Calculated properties

| Compound | Symmetry | Method | Computed bandgap [eV] |
|---|---|---|---|
| Bi3InO6 | R-3, No. 148 | r²SCANh | 3.4 |
| Zr7TiMo4O16(PO4)8 | P1 | DD-r²SCANH with spin-orbit coupling | 6.2 |
| Na3InS3 | C2/c | DD-r²SCANH with spin-orbit coupling | 4.4 |
| Cs4InI5 | I4 | r²SCAN+rVV10 | 3.2 |